- TaRhRu$_2$ (space group No. 123): r2SCAN meta-GGA calculated energy gap 0.00 eV
- aluminium sulphide (space group No. 148): B3LYP calculated energy gap 3.64 eV; vs observed: Al2S3 (wurtzite): band gap 4.1 eV (298 K)
- HfSiO4 (space group Cmmm): r2SCAN meta-GGA calculated energy gap 2.51 eV; vs observed: HfSiO4 (amorphous): band gap 6.0 eV
- InGa5S6 (space group Cm): HSE06@PBE calculated energy gap 2.37 eV
- Al2B2N3P (space group Pmm2): HSE06@PBE calculated energy gap 2.14 eV
- ordered Si$_{0.5}$Ge$_{0.5}$ (space group No. 166): r2SCAN meta-GGA calculated energy gap 0.63 eV; vs observed: Si0.5Ge0.5 (alloy, amorphous): optical gap 1.45 eV (film, hydrogenated a-Si,Ge:H, about 50 at.% Ge, glow discharge, Tauc plot)
- copper cobalt tin selenide (space group No. 42), -3% uniaxial strain along [001]: DFT-LDA calculated energy gap 0.00 eV
- ordered Mg$_{0.5}$Zn$_{0.5}$O (space group No. 156), at 10 GPa: GW (G₀W₀@PBE) calculated energy gap 3.35 eV; vs observed: Mg0.5Zn0.5O (alloy): band gap 4.5 eV (film)